Simulation summary

a CuAu3(100) (Pm-3m)/ZnAl2Te4(100) (I-4) stack was studied in r2SCAN+rVV10, where its shortest interatomic distance across the interface equals 2.44 Å and its interfacial dipole equals -0.204 eV.

Within r2SCAN+rVV10, a HfN(100) (Fm-3m)/Sr3Ti2O7(001) (I4/mmm) stack is found to have a shortest interatomic distance across the interface of 1.97 Å and an interfacial dipole of 1.41 eV.

Within r2SCAN+rVV10, an Al(111) (Fm-3m)/Ba3As2O8(0001) (R-3m) stack, lattice match 2 is found to have a shortest interatomic distance across the interface of 1.82 Å and an interfacial dipole of 1.84 eV.

Pm-3m RuAl(100) on P63/mmc MgMoN2(0001), fit 3 was studied in r2SCAN+rVV10, where its shortest interatomic distance across the interface equals 2.62 Å and its interfacial dipole equals 0.864 eV.

Fm-3m Au(110) on Pm-3m TlBr(110) was studied in r2SCAN+rVV10, where its shortest interatomic distance across the interface equals 2.69 Å and its interfacial dipole equals 0.365 eV.

Within r2SCAN+rVV10, Fm-3m NbN(100) on R-3 MgPdF6(21-3-2) is found to have a shortest interatomic distance across the interface of 1.87 Å and an interfacial dipole of -4.76 eV.

C2/m TaAs2(100) on I-42d ZnGeP2(110) was studied in r2SCAN+rVV10, where its shortest interatomic distance across the interface equals 2.39 Å and its interfacial dipole equals 0.244 eV.

Within r2SCAN+rVV10, a Ti(0001) (P6_3/mmc)/AlInAs2(112) (P-4m2) [zincblende (110)] stack, lattice match 3 is found to have a shortest interatomic distance across the interface of 2.47 Å and an interfacial dipole of 0.0667 eV.